an O vacancy near the interface of amorphous HfO2 on amorphous In2O3, 2.4 Å into the amorphous In2O3 from interface 1 | HISS (remark: one site in one model; shallow levels aren't counted; a lower structure may be missing) | stable charge state across the a-In2O3 band gap 2 e
amorphous mixed oxide of indium, gallium and zinc in the atomic proportions 1:3:2, O atom (bonded to 1 In, 2 Ga and 1 Zn; 3.75 Å from the defect) at interstitial H (charge +1; as a hydroxyl; nearest metals Zn at 2.4 Å, Zn at 2.5 Å, Ga at 2.6 Å, Zn at 2.7 Å and In at 2.7 Å) | r2SCAN (remark: such values missed their lab check; a learned potential made the glass) | ¹⁷O quadrupolar coupling constant C_Q -1.63 MHz | η (EFG) 0.10
RuP3 (space group P-1) | optB88-vdW//rev-vdW-DF2 (remark: not checked against measurements) | heat of formation (from solid Ru and black phosphorus) -0.52 eV/atom
(0001) face of 4H-SiC with one fluorine atom bonded to every surface silicon atom, etch step (*C)3SiF + H(g) → (*C)2SiHF + *C• (H• breaking the Si-C back bond, from the Si side), in-plane cell area of 0.98 nm² | r2SCAN+rVV10 (remark: on the hexagonally stacked one of this polytype's two terraces; so low a frequency is only rough) | lower bound on the imaginary frequency of the transition state 176 1/cm
the gas-phase dissociative electron attachment e⁻ + MoCpMe(CO) → MoMe(CO)⁻ + Cp | PBE0-D3(BJ)//ωB97X-D3(BJ) (remark: not checked against measurements; a ground state's spin is unsure) | thermodynamic threshold energy at 0 K 2.89 eV
clean Si(001)-2×1, reaction C2H2(g) → C2H2* (addition to dangling bonds; one C atom bonds to each site) at neighbouring atoms of two dimers in one row (bare Ge and bare Ge), 2.36 nm² cell | transition-state theory on HSE06-D3(BJ)//r2SCAN+rVV10 (remark: r2SCAN+rVV10 missed its lab check on barriers; a state with two lone dangling bonds may have a lower, spin-polarized form) | log₁₀ of the rate of crossing the barrier from the gas, per free site, in s⁻¹, at p = 1 Torr and T = 400 °C 4.3 | log₁₀ of the rate of crossing the barrier from the gas, per free site, in s⁻¹, at p = 1 Torr and T = 600 °C 3.9 | log₁₀ of the rate of crossing the barrier from the gas, per free site, in s⁻¹, at p = 1 Torr and T = 800 °C 3.7 | log₁₀ of the rate of crossing the barrier from the gas, per free site, in s⁻¹, at p = 1 Torr and T = 1000 °C 3.6 | log10(k/s⁻¹) from the adsorbed state at 400 °C 9.4 | log10(k/s⁻¹) from the adsorbed state at 600 °C 10.0
InGaZnO4 in a low-density amorphous state at 5.24 g/cm³, O atom (bonded to 2 Ga and 1 Zn; 3.54 Å from the defect) at an O vacancy holding one H (charge -1; as H on metal; the missing O was bonded to 1 In and 2 Zn; nearest metals Zn at 1.9 Å, In at 2.4 Å, Zn at 2.8 Å, Ga at 3.2 Å and Ga at 3.4 Å) | HSE06 on r2SCAN geometries (remark: such values missed their lab check; a learned potential made the glass; metals trap two of the electrons, and in HSE06 such forms are almost never as stable as charge +1) | ¹⁷O quadrupolar coupling constant C_Q 5.58 MHz
the aqueous cleavage of the Ga-O bond of Ga(OH)2(H2O)-OGa(OH)2(H2O) (a cluster model of Ga2O3) by two HF, 3 further explicit waters, etchant at 1 mol/L, its parts already together, a path on which the metal first binds the new group | ωB97M-V/SMD//B3LYP-D4 (remark: this method missed its lab check; the metal has fewer neighbors than in many solids, so may react far more easily than its film; the metal may hold too few waters; ωB97M-V's barriers on metals are below measured ones; forms with a further bridge, which can be much lower, were left out) | overall free-energy barrier ΔG‡ (25 °C, largest climb from the reactants or any earlier minimum) 48.4 kJ/mol | log10 of the reaction rate per bond in 1/s from the Eyring equation at 25 °C with the preassociated etchant complex at 1 M 4.3
gas-phase reaction AlH2F → AlH2 + F | a collision-limit estimate on ωB97M-V//PBE0-D3(BJ) with Lindemann falloff (remark: not checked against measurements) | decadic logarithm of the maximum rate coefficient in s⁻¹ at 300 °C in 100 Pa of N2 -47.1
elementary step SiFI3* → SiI3* + F* on the Ni-terminated (100) surface of δ-Ni2Si (axes b < a < c) | RPBE//rev-vdW-DF2 (remark: only an estimate, as no saddle converged; further bonds break past the saddle) | reaction barrier measured from the adsorbed reactant 0.65 eV | transition-state energy referenced to the vapour-phase reactant 0.18 eV
the reaction PtCl2(CO)2* + SiH3* → PtCl(CO)2* + SiH3Cl* on Si-terminated PtSi(011) (axes b < a < c) | harmonic transition-state theory on rev-vdW-DF2 (remark: this method missed its lab check on barriers; a pose with a barely broken bond is lower; the barrier may be far too high, as the path may not begin at the reactant's lowest pose; further bonds break past the saddle) | log10 of the forward rate constant in s⁻¹ at 200 °C, per site at unit coverages 7.4 | log10 of the forward rate constant in s⁻¹ at 300 °C, per site at unit coverages 8.1 | log10 of the forward rate constant in s⁻¹ at 400 °C, per site at unit coverages 8.7
the gas-phase dissociative ionization e⁻ + CH3CF2 → CH3CF⁺ + F + 2 e⁻, parent molecule: 1,1-difluoroethyl radical | B2GP-PLYP-D3(BJ)//ωB97X-D3(BJ) (remark: not checked against measurements) | thermodynamic threshold energy at 0 K 13.53 eV
Si(100)-p(2×2) (clean, buckled dimers), reacted SOCl2 (split into OS (on Si) and 2 × Cl (on Si)), 0.85 nm⁻² coverage | r2SCAN on r2SCAN+rVV10 geometries (remark: other products may be lower) | adsorbate-induced vacuum level shift relative to the adsorbate-free surface 0.36 eV
dissociative ionization of gaseous Al(O2CH) by electron impact yielding Al⁺ + O2CH + 2 e⁻ | PBE0-D3(BJ)//ωB97X-D3(BJ) (remark: not checked against measurements) | thermodynamic threshold energy at 0 K 11.24 eV
elementary step CH2CH* + * → CH2C* + H* on tetragonal WSi2(112) with Si termination | harmonic transition-state theory on RPBE//rev-vdW-DF2 (remark: the barrier may be too low, as DFT didn't follow the whole path) | base-10 logarithm of the forward reaction rate constant in s⁻¹ at 200 °C 3.5 | base-10 logarithm of the forward reaction rate constant in s⁻¹ at 300 °C 5.2 | base-10 logarithm of the forward reaction rate constant in s⁻¹ at 400 °C 6.4
the gas-phase reaction SiH3OCH(CH3)2 → SiH3OCHCH3 + CH3 | r2SCAN+rVV10//PBE0-D3(BJ) (remark: not checked against measurements) | enthalpy of reaction at 298 K 327.8 kJ/mol
substrate-free HfO2 film with a thickness of 12 cation layers, cut parallel to the (101) plane of the polar Pca21 crystal, bare slab, polar direction along c | r2SCAN+rVV10 (remark: not checked against measurements; only metastable; rough; far above the gap, so probably not the lowest triplet) | triplet–singlet energy difference (positive when the singlet is lower) 4.3 eV
hydrogenated amorphous silicon carbonitride (SiCN:H) with 39% H (modelled as Si36N22C28H54), one HCl molecule | transition-state theory on PBE0-D3(BJ) on r2SCAN+rVV10 geometries (remark: not checked against measurements; the glass is a bond-switching model; for the intact gas, which may also react with the glass; uncertain by an order of magnitude or more; a real film may be far more permeable; in some cells what the saddle joins is unconfirmed, or the top is approximate, as no saddle converged, or the gas reacts beyond the saddle, or one of the path's saddles is unconfirmed, so the barrier may be too low) | base-10 logarithm of the dilute-gas permeability P in mol/(m s Pa) at 200 °C, median across 5 cells -21.9 | base-10 logarithm of the dilute-gas permeability P in mol/(m s Pa) at 400 °C, median across 5 cells -19.8
Yb-doped layered hexagonal AlN (25% of cation sites, layers held flat), fully relaxed, single Al36Yb12N48 SQS | HSE06 on r2SCAN+rVV10 geometries (remark: not checked against measurements) | total energy relative to the wurtzite structure 205.2 meV per formula unit
Cu (space group Fm-3m), Ru-P pair (Ru on Cu's site and P on Cu's site), 108-site supercell | PBEsol on rescaled r2SCAN geometries (remark: not checked against measurements; only an order of magnitude, with no vibrational entropy) | common logarithm of the equilibrium pair formation constant at 100 °C (pairs over the product of unbound solutes, each normalised per host atom, at infinite dilution) 6.1 | common logarithm of the equilibrium pair formation constant at 400 °C (pairs over the product of unbound solutes, each normalised per host atom, at infinite dilution) 3.9
CH3C* → CH2C* + H* on Co(0001) | harmonic transition-state theory on r2SCAN+rVV10//rev-vdW-DF2 (remark: the same calculation in rev-vdW-DF2 missed its lab check on barriers) | base-10 logarithm of the forward reaction rate constant in s⁻¹ at 200 °C 6.2 | base-10 logarithm of the forward reaction rate constant in s⁻¹ at 300 °C 7.2 | base-10 logarithm of the forward reaction rate constant in s⁻¹ at 400 °C 8.0 | log10 of the reverse rate constant in s⁻¹ at 300 °C, per site at unit coverages 7.4
yttrium aluminum garnet (Al5Y3O12), point defect Na_Y | r2SCAN with HSE06 band edges (remark: a further charge may be stable) | max. stable charge state q 0.00 e | lower limit of the stable charge states -2 e
gaseous HfOF2, name: difluorooxohafnium | binary-encounter-Bethe (BEB) theory on Hartree-Fock orbitals with an ωB97M-V threshold (remark: not checked against measurements; Hartree-Fock's electronic state may differ from DFT's) | total ionisation cross section σ_ion for 100 eV electrons 7.32 Å² | total ionisation cross section σ_ion for 200 eV electrons 6.50 Å² | total ionisation cross section σ_ion for 500 eV electrons 4.19 Å² | total ionisation cross section σ_ion for 1000 eV electrons 2.64 Å²
AlF3/RhAl(110) with mixed Al/Rh termination | rev-vdW-DF2 (remark: this method missed its lab check) | adsorption energy (negative values indicate binding) -2.02 eV | energy of formation from Al(s), HF(g) and H2(g) -5.74 eV